{"compound": "P(CH3)3 adsorbate on the aluminum-terminated (001) face of θ-CuAl2", "method": "optB88-vdW//rev-vdW-DF2", "remark": "the same calculation in rev-vdW-DF2 missed its lab check", "adsorption energy (negative if bound) [eV]": -1.22, "formation energy (against CH4(g), PH3(g) and H2(g)) [eV]": 0.12}
{"compound": "acid hydrolysis of the Si–O bond in Si(OH)3-OHf(OH)3 (hafnium silicate cluster model) with H3O⁺ in aqueous solution", "system": "3 extra explicit H2O, [etchant] = 1 M, associative pathway", "method": "B3LYP-D4/C-PCM", "remark": "this method missed its lab check; the metal has fewer neighbors than in many solids, so may react far more easily than its film; the metal may hold too few waters; forms with a further bridge, which can be much lower, were left out", "Gibbs energy rise at 25 °C (between the two points that set ωB97M-V's barrier) [kJ/mol]": 87.4}
{"compound": "unsupported ultrathin film of alpha-phase Al2O3 (corundum, R-3c) consisting of 8 cation layers parallel to (01-12)", "system": "Miller indices referred to a 4.8 × 4.8 × 13.0 Å cell, under -2% biaxial strain, clean surfaces", "method": "r2SCAN on r2SCAN+rVV10 geometries", "remark": "not checked against measurements", "surface energy (mean of both faces, relative to the equally strained crystal) [J/m²]": 2.01, "energy relative to the bulk α (corundum, R-3c) phase without strain [meV per cation]": 396.1, "energy of the equally strained crystal that it was cut from relative to the bulk α (corundum, R-3c) phase without strain [meV per cation]": 30.8, "magnitude of the difference between its faces' vacuum levels [eV]": 0.00}
{"compound": "Ti on Hf's site in a stack of monoclinic HfO2(001) between TiN(111) electrodes", "system": "2.8 Å from the electrode's outer plane at interface 1, at a site bonded to 6 O, 6.3×10¹³ per cm²", "method": "DFT-PBEsol", "remark": "one site in one model; the oxide holds a little charge at the Fermi level; only its sign was checked against measurements", "shift of the electron barrier (positive if the effective work function rises) [eV]": 0.07}
{"compound": "Ni2Si (dinickel silicide)", "space_group": "#62", "system": "Si-on-Ni antisite (SiNi), multiplicity 4, point symmetry .m., most stable such form found", "method": "PBEsol + dilute-defect thermodynamics with r2SCAN vibrations", "remark": "not checked against measurements", "log10 of the equilibrium concentration per lattice site at 400 °C (stoichiometric crystal)": -16.1, "log10 of the equilibrium concentration per lattice site at 400 °C (0.2 at.% excess Ni)": -20.8, "log10 of the equilibrium concentration per lattice site at 400 °C (0.2 at.% excess Si)": -3.0}
{"compound": "RuAl (ruthenium monoaluminide)", "space_group": "#221", "system": "interstitial H diffusion", "method": "PBEsol on rescaled r2SCAN geometries", "remark": "not checked against measurements", "migration barrier for diffusion in three dimensions (without zero-point energy) [eV]": 0.18, "migration barrier for diffusion in three dimensions (with zero-point energy from r2SCAN) [eV]": 0.12}
{"compound": "H:Si(100)-(2×1) with one Si–H bond per dimer atom", "system": "ordered monolayer of the alkene C14H28 (Si-H* + R-CH=CH2 → Si-CH2CH2R*, R = dodecyl), coverage 3.38 molecules nm⁻², 2 per surface cell", "method": "rev-vdW-DF2", "remark": "this kind of calculation missed its lab check; such changes were mostly too negative", "change in work function on coating (the step in the vacuum level, with no band bending) [eV]": -0.71}
{"compound": "amorphous InGaO_x (In/Ga = 3/1)", "system": "In atom (bonded to 5 O; 2.60 Å from the defect) at interstitial H (charge -1; as a hydroxyl; nearest metals In at 2.4 Å, In at 2.5 Å, In at 2.6 Å, Ga at 2.9 Å and In at 2.9 Å)", "method": "DFT (r2SCAN)", "remark": "such values missed their lab check, which had only other elements; a learned potential made the glass; it may ionize in a larger cell; metals trap two of the electrons, and in HSE06 such forms are almost never as stable as charge +1", "quadrupole coupling C_Q of ¹¹⁵In [MHz]": -184, "field-gradient asymmetry η": 0.61}
{"compound": "α-quartz SiO2(0001) surface with a geminal silanol density of 9.7 nm⁻²", "system": "ordered monolayer of the aminosilane C14H16F17NSi (O-H* + R-SiMe2(NMe2) → O-SiMe2R* + HNMe2, R = 1H,1H,2H,2H-perfluorodecyl), coverage 1.95 molecules nm⁻², 2 per surface cell", "method": "rev-vdW-DF2", "remark": "this kind of calculation missed its lab check; such changes were mostly too negative", "change in work function on coating (the step in the vacuum level, with no band bending) [eV]": -0.22}
{"compound": "electron-induced loss of a singly charged fluorine cation from gas-phase CF3CH2OH leaving neutral CF2CH2OH and 2 free electrons", "system": "parent molecule: 2,2,2-trifluoroethanol", "method": "CCSD(T)//ωB97X-D3(BJ)", "thermochemical threshold energy at 0 K [eV]": 22.76}
{"compound": "bare NiSi(010), in the setting Pnma, whose b is the shortest axis", "system": "surface Ni atom (bonded to 4 Si, and to Cl of the adsorbate; 0.2 Å above the adsorbate-free surface's top heavy atom) beside intact adsorbed AlCl3, coverage 0.89 per nm²", "method": "r2SCAN on r2SCAN+rVV10 geometries", "remark": "the thin slab distorts; the surface is metastable, as it has a lower form", "Bader charge of Ni (ground state) [e]": -0.32, "Bader charge of Ni (with the core hole, counting its charge) [e]": 0.04}
{"compound": "reaction of HCl with SiF2(SiH3)2 in water to give SiF2Cl(SiH3) and SiH4", "system": "non-ionized species at 1 mol·L⁻¹ in pure water, solvent not modeled explicitly", "method": "ωB97M-V/SMD//B3LYP-D4", "remark": "checked against only a few measurements", "Gibbs energy of reaction at 25 °C [kJ/mol]": -115.8, "electronic energy of reaction [kJ/mol]": -114.2}
{"compound": "gaseous MoF5(NHMe)", "system": "name: pentafluoro(methylamido)molybdenum", "method": "ωB97M-V//ωB97X-D3(BJ)", "remark": "not checked against measurements; the ion is at best metastable", "adiabatic ionization energy [eV]": 9.70}
{"compound": "solid In(iPr-amd)3", "system": "molecular crystal, space group R3, 1 formula unit per primitive cell, an ordered model of a disordered crystal", "method": "r2SCAN+rVV10//rev-vdW-DF2", "remark": "the same calculation in rev-vdW-DF2 missed its lab check on differences between like compounds", "static sublimation energy (no vibrations) [kJ/mol]": 143.3, "sublimation enthalpy at 298 K [kJ/mol]": 140.5}
{"compound": "pair of neutral B and Na atoms in vacuum", "system": "most stable electronic state found within the spin-unrestricted approach", "method": "scalar-relativistic r2SCAN", "net number of unpaired spins (0.25 Å apart)": 2, "net number of unpaired spins (0.3 Å apart)": 4, "net number of unpaired spins (0.35 Å apart)": 2, "net number of unpaired spins (0.4 Å apart)": 2, "net number of unpaired spins (0.45 Å apart)": 2, "net number of unpaired spins (0.5 Å apart)": 2}
{"compound": "bixbyite diindium trioxide", "system": "Mg-on-In substitution (MgIn), charge +1, spin 1, on the In site with 6 O at a mean 2.19 Å, about C1 symmetry, nucleus: O with 1 Mg at 2.20 Å and 2 In at 2.20 to 2.30 Å, with the most spin", "method": "hybrid DFT (HSE06)", "remark": "a lower, rearranged state exists", "isotropic ¹⁷O hyperfine coupling a [MHz]": -20.8, "axial ¹⁷O hyperfine coupling b (A∥ = a + 2b) [MHz]": -59.2, "quadrupole coupling eQVzz/h of ¹⁷O [MHz]": -14.0, "field-gradient asymmetry η": 0.15, "net spin on the atom (in its Voronoi cell) [electrons]": 0.798, "net s spin on the atom (in its PAW sphere) [electrons]": 0.011}
{"compound": "ion-pair production in the gas phase (e + Ir(SiH3)(CO)3 → SiH3⁺ + Ir(CO)3⁻ + e)", "method": "ωB97M-V//ωB97X-D3(BJ)", "remark": "not checked against measurements", "thermochemical threshold energy at 0 K [eV]": 8.78}
{"compound": "decomposition of surface-bound MoCl2 to surface-bound MoCl and Cl on Mo(110) with 6.2 coadsorbed I atoms per nm²", "system": "simulation cell of 1.12 nm² in the surface plane", "method": "harmonic transition-state theory on r2SCAN+rVV10//rev-vdW-DF2", "remark": "the same calculation in rev-vdW-DF2 missed its lab check on clean surfaces' barriers", "log10 of the forward rate constant in s⁻¹ (200 °C)": 8.5, "log10 of the forward rate constant in s⁻¹ (300 °C)": 9.2, "log10 of the forward rate constant in s⁻¹ (400 °C)": 9.7, "log10 of the backward rate constant in s⁻¹ (300 °C, per site at unit coverages)": 4.2}
{"compound": "gas-phase dissociative electron attachment e⁻ + TaCl3(NMe2) → TaCl2(NMe2) + Cl⁻", "method": "r2SCAN-D4//ωB97X-D3(BJ)", "remark": "not checked against measurements; a ground state's spin is unsure", "thermochemical threshold energy at 0 K [eV]": 1.11}
{"compound": "aqueous complexation reaction [Ru(H2O)6]³⁺ + C4H2O4²⁻ = [Ru(C4H3O4)(OH)(H2O)4]⁺ + H2O", "system": "ligand, in any protonation state: maleate", "method": "PBE0-D3(BJ)/SMD//B3LYP-D4 with no outer waters", "remark": "the same calculation in ωB97M-V/SMD missed its lab check; the method's mean absolute error on like measurements is 8.8 log units", "log10 of the binding constant at 25 °C": 25.6}
{"compound": "thermal ALD of Ru on Ru(0001) using Ru(CH2CHCH2)2(COD) followed by N2H4", "system": "doses: 10 Pa for 2 s then 100 Pa for 10 s, with 5 s purges, cod: 1,5-cyclooctadiene", "method": "a mean-field microkinetic model on rev-vdW-DF2 (worse than guessing on published processes)", "remark": "this model missed its lab check; the model has no sink for the precursor's carbon, so any that stays limits growth; no growth of Ru, with solid C favoured; that may be false, as this functional puts deposition too far uphill", "net Ru growth per cycle (100 °C) [atoms/nm²]": 0.00, "net Ru growth per cycle (200 °C) [atoms/nm²]": 0.00, "net Ru growth per cycle (300 °C) [atoms/nm²]": 0.00}
{"compound": "Ge", "space_group": "Fd-3m", "system": "ordered alloy with Si on 1 of 2 Ge sites, neutral GeSi cell of symmetry F-43m, in tension along [111], other stresses relaxed", "method": "DFT-PBEsol", "true tensile stress (at 1% tensile strain) [GPa]": 1.61, "true tensile stress (at 2.5% tensile strain) [GPa]": 3.95, "true tensile stress (at 5% tensile strain) [GPa]": 7.56, "true tensile stress (at 7.5% tensile strain) [GPa]": 10.7, "true tensile stress (at 10% tensile strain) [GPa]": 13.2, "true tensile stress (at 12.5% tensile strain) [GPa]": 15.2}
{"compound": "gas-phase reaction GaBr3(PMe3) → GaBr3 + PMe3", "method": "a collision-limit estimate on ωB97M-V//PBE0-D3(BJ)", "remark": "not checked against measurements", "log10 of an upper bound on the high-pressure rate constant in s⁻¹ (200 °C)": 2.8, "log10 of an upper bound on the high-pressure rate constant in s⁻¹ (300 °C)": 5.6, "log10 of an upper bound on the high-pressure rate constant in s⁻¹ (400 °C)": 7.5}
{"compound": "gaseous BH2", "system": "name: boron dihydride", "method": "ωB97X-D3(BJ)", "B-H distance (center to ligand) [Å]": 1.192, "H-B-H angle [degrees]": 129}